According to r2SCAN ΔSCF on r2SCAN+rVV10 geometries, a C atom (in C6H16NSi; bonded to 2 H, N and C; one of 2 alike) of the adsorbed product of the step O-H* + SiMe3(NEt2) → O-SiMe2(NEt2)* + CH4 on am-SiO2 with a surface OH concentration of 4.1 per nm² (at a coverage of 0.69/nm²) (remark: not checked against measurements; one small patch, and a learned potential made the glass; the surface is metastable, as it has a lower form; the product may have lower forms) has a core-level C 1s binding-energy shift (relative to C bonded to 2 H, N and C in gaseous SiMe3(NEt2)) of -0.08 eV, an initial-state part of the C 1s shift (relative to C bonded to 2 H, N and C in gaseous SiMe3(NEt2)) of 0.74 eV and a final-state (screening) part of the C 1s shift (relative to C bonded to 2 H, N and C in gaseous SiMe3(NEt2)) of -0.82 eV.
At the PBEsol ΔSCF on HSE06 geometries level, a C atom (bonded to 1 O at 1.53 Å and 3 Si at 1.89 to 1.92 Å; 2.2 Å from the defect's centre; 1.1 Å into the 4H-SiC from the interface) at interstitial H (charge +1; 0.5 Å into the amorphous SiO2 from the interface) in a stack of SiO2 on 4H-SiC(1-100) (remark: atoms' shifts narrowly missed their lab check; one small model of the interface) shows a core-level C 1s binding-energy shift (relative to the mean line inside the 4H-SiC without the defect) of 2.54 eV, an initial-state part of the C 1s shift (relative to the mean line inside the 4H-SiC without the defect) of 2.27 eV and a final-state (screening) part of the C 1s shift (relative to the mean line inside the 4H-SiC without the defect) of 0.27 eV.
At the r2SCAN ΔSCF on r2SCAN+rVV10 geometries level, a C atom (in C6H18HfN3; bonded to 3 H and N; one of 6 alike) of the adsorbed product of the step N-H* + Hf(NMe2)4 → N-Hf(NMe2)3* + HNMe2 on aminated monoclinic HfO2(001) (bridging NH2: 3.8 nm⁻², bridging OH: 3.8 nm⁻²) (at a coverage of 0.95/nm²) (remark: not checked against measurements; the surface is metastable, as it has a lower form; the product may have lower forms) shows a core-level C 1s binding-energy shift (relative to C bonded to 3 H and N in gaseous Hf(NMe2)4) of -1.23 eV, an initial-state part of the C 1s shift (relative to C bonded to 3 H and N in gaseous Hf(NMe2)4) of -0.08 eV and a final-state (screening) part of the C 1s shift (relative to C bonded to 3 H and N in gaseous Hf(NMe2)4) of -1.15 eV.
At the r2SCAN ΔSCF on r2SCAN+rVV10 geometries level, a C atom (in C3H10AlN; bonded to 3 H and N; one of 3 alike) of reacted AlH3(NMe3) (split into C3H11AlN (on Ni and Si) and H (on Si)) on NiSi(010) (clean surface, Pnma indexing, b = shortest axis) (at a coverage of 0.89/nm²) (remark: not checked against measurements; the thin slab distorts; the surface is metastable, as it has a lower form; other products may be lower; the hole is probably overscreened in this small cell) shows a core-level C 1s binding-energy shift (relative to C bonded to 3 H and N in gaseous AlH3(NMe3), after adding the adsorbate-free surface's work function) of -0.43 eV and a final-state (screening) part of the C 1s shift (relative to C bonded to 3 H and N in gaseous AlH3(NMe3), after adding the adsorbate-free surface's work function) of -1.64 eV.
According to RPBE ΔSCF on r2SCAN+rVV10 geometries, a C atom (in C5H9N2, which has no bond to the surface; bonded to 3 H and N; one of 2 alike) of reacted 1,3-dimethylimidazol-2-ylidene (turned into C5H9N2 (with H from the slab, with no bond to the surface)) on O-terminated TiN(111) (1 ML of O on the sites of the next N layer, with H on one third of the O atoms) (at a coverage of 1.08/nm²) (remark: not checked against measurements; an idealized termination; other products may be lower; the hole is probably overscreened in this small cell; a charge-transfer final state, so the main line may lie higher) has a core-level C 1s binding-energy shift (relative to C bonded to 3 H and N in gaseous IMe, after adding the adsorbate-free surface's work function) of -0.80 eV.
According to r2SCAN ΔSCF on r2SCAN+rVV10 geometries, a C atom (in CH3; bonded to 3 H, and to 3 Rh of the surface) of the adsorbed product of the step InMe3 → InMe2* + Me* on Rh(111) (clean surface) (at a coverage of 1.01/nm²) (remark: not checked against measurements; the product may have lower forms) has a core-level C 1s binding-energy shift (relative to C bonded to 3 H and In in gaseous InMe3, after adding the adsorbate-free surface's work function) of -0.24 eV, an initial-state part of the C 1s shift (relative to C bonded to 3 H and In in gaseous InMe3, after adding the adsorbate-free surface's work function) of 2.69 eV and a final-state (screening) part of the C 1s shift (relative to C bonded to 3 H and In in gaseous InMe3, after adding the adsorbate-free surface's work function) of -2.93 eV.
According to RPBE ΔSCF on r2SCAN+rVV10 geometries, a C atom (in C4H10Ga; bonded to 3 H and C; one of 2 alike) of reacted GaEt3 (split into C4H10Ga (on O) and C2H5 (on Mo)) on 0.5 ML O(3-fold hollow)/Mo(110)-(2×1) (at a coverage of 0.89/nm²) (remark: not checked against measurements; other products may be lower; the hole is probably overscreened in this small cell) has a core-level C 1s binding-energy shift (relative to C bonded to 3 H and C in gaseous GaEt3, after adding the adsorbate-free surface's work function) of -0.38 eV.
At the RPBE ΔSCF on r2SCAN+rVV10 geometries level, a C atom (bonded to 2 O and C, and to Ni of the surface) of intact adsorbed CF3COOH on pristine NiAl(110) (at a coverage of 1.08/nm²) (remark: not checked against measurements) shows a core-level C 1s binding-energy shift (relative to C bonded to 2 O and C in gaseous CF3COOH, after adding the adsorbate-free surface's work function) of -4.79 eV.